DFT results

We ran r²SCAN+D3(BJ)-ATM on Ge substituting for Al (site 2 of 2) in HgAl2S4 in I-4 (1 in 16) and found that its net spin magnetization integrated over the cell is 1 Bohr magnetons and its max. atomic spin moment m_s is 0.191 Bohr magnetons.